DFT results

| formula | functional | remark | result |
|---|---|---|---|
| film of CoGe (001) on Sr₃Ti₂O₇ (001) | r2SCAN+rVV10 | this method failed a lab check: work of separation | interface separation energy 1.54 J/m2 |
| film of Ta₂C (011̄1) on AlInAs₂ (100) [zincblende (110)] | r2SCAN+rVV10 | this method failed a lab check: work of separation | interface separation energy 1.79 J/m2 |
| film of Sb₂Te₃ (0001) on Bi₂O₂Se (103) | r2SCAN+rVV10 | - | interface separation energy 0.38 J/m2; shortest film–substrate distance 3.20 angstrom; interfacial dipole -0.11 eV |
| Y(0001) on TiSi-ended Ti5Si3(0001) (Mn5Si3 structure) | r2SCAN+rVV10 | - | work of interfacial separation per unit area 2.91 J/m2; interfacial work of adhesion (bounded above by 2γ of the metal) 2.42 J/m2; wetting angle θ 0 °; interfacial separation 2.12 angstrom |
| film of Zn₂V₂O₇ (110) on Na₂Se (111) | r2SCAN+rVV10 | - | interface separation energy 0.55 J/m2; shortest film–substrate distance 2.28 angstrom; interfacial dipole 1.39 eV |
| film of Ca₄Al₆O₁₃ (100) on KGa₃ (112) | r2SCAN+rVV10 | - | interface separation energy 0.82 J/m2; shortest film–substrate distance 1.93 angstrom; interfacial dipole -1.97 eV |
| film of ZrSiO₄ (110) on Ba₅Sb₄ (001) | r2SCAN+rVV10 | - | interface separation energy 0.77 J/m2; shortest film–substrate distance 2.61 angstrom; interfacial dipole 1.43 eV |
| film of Co₂Si (001) on Rh (111) | r2SCAN+rVV10 | - | interface separation energy 4.64 J/m2; shortest film–substrate distance 2.35 angstrom; junction contact potential -0.50 eV |
| P6/mmm TiB2(0001) on R-3m Ti5Al2C3(0001) | r2SCAN+rVV10 | - | interface separation energy 8.42 J/m2; shortest film–substrate distance 2.42 angstrom; junction contact potential 1.37 eV |
| film of NbRh₃ (111) on ZnPdF₆ (011̄2) | r2SCAN+rVV10 | this method failed a lab check: work of separation | interface separation energy 3.00 J/m2 |
| Cmcm TiSi2(010) on Fm-3m VH2(111) | r2SCAN+rVV10 | - | interface separation energy 2.68 J/m2; shortest film–substrate distance 1.76 angstrom; junction contact potential -0.64 eV |
| film of RbErO₂ (0001) on LaYO₃ (110) | r2SCAN+rVV10 | - | interface separation energy 0.43 J/m2; shortest film–substrate distance 2.75 angstrom; interfacial dipole -1.18 eV |